Mo5Ti3 (P4/mmm, #123), biaxially strained by -1.2% in the (110) plane by HSE06 hybrid DFT => calculated band gap 0.00 eV
Al2Mg3Se6 (R3, #146) by AK13 => calculated band gap 3.66 eV
Co2Ta (Fd-3m, #227), biaxially strained by +0.75% in the (001) plane by HISS => calculated band gap 0.00 eV
FeIrScB2 (I-4m2, #119) by LDA (VWN) => calculated band gap 0.00 eV
C4Si (R3m), +2.4% uniaxial strain along [0001], other dimensions held by mTASK => calculated band gap 1.67 eV
Zn3Mg2S5 (Imm2, #44), under uniaxial strain of -1% in the [010] direction by HSE06 hybrid DFT => calculated band gap 3.70 eV
LaSrF5 (P4/mmm, #123) by HSE06 hybrid DFT => calculated band gap 7.65 eV
Ag2NiRhAl2 (P4mm), at 5 GPa by DFT (PBEsol) => calculated band gap 0.00 eV
SrSbS4 (P-1), +1.5% biaxial strain in the (001) plane by DFT-LDA => calculated band gap 0.74 eV
Mo3TaSe6Te2 (Cm, #8), under uniaxial strain of +2% in the [100] direction by rev-vdW-DF2 => calculated band gap 0.00 eV
Zr2Hf2Se7Te (Cm, #8) by HSE06+D3(BJ) => calculated band gap 0.18 eV
FeTa6P2 (P-62m, #189), strained +1.12% in shear between [1-100] and [11-20] by DFT (PBEsol) => calculated band gap 0.00 eV
Ge4Sn2STe5 (P3m1, #156) by r2SCAN meta-GGA => calculated band gap 0.43 eV
Al2LuCNO (R-3m, #166) by DFT (PBEsol) => calculated band gap 0.25 eV
Sn3ZrS5Te3 (P3m1, #156) by rev-vdW-DF2 => calculated band gap 0.00 eV
NiLaO3 (Pm-3m, #221) by PBEsol+DMFT => calculated band gap 0.00 eV [measured: NiLaO3 (phase not stated): band gap = 0 eV (metallic, no gap)]
Sn2TiSc3N2 (P3m1, #156), biaxially strained by -0.8% in the (0001) plane by HSE06 hybrid DFT => calculated band gap 0.00 eV
C4N5Se3 (P-1, #2), +2% equibiaxial strain in (001), other strain components zero by HSE06+D3(BJ) => calculated band gap 0.00 eV
scheelite-type strontium tungstate by GW (G0W0 from HSE06) => calculated band gap 7.12 eV
Co2O (Pnnm, #58) by PBEsol+DMFT => calculated band gap 0.00 eV
U2Ni2In (P4/mbm) by r2SCAN+SOC => calculated band gap 0.00 eV
Ir3Ru3V2 (R-3m, #166), strained +5.4% in shear between [0001] and [11-20] by HSE06 hybrid DFT => calculated band gap 0.00 eV
GaAl2Fe9 (C2/m, #12), Immm site ordering by HSEsol => calculated band gap 0.00 eV
TiLiSe2 (R-3m, #166), lattice fixed to that of LiCrSe2 by DFT (PBEsol) => calculated band gap 0.00 eV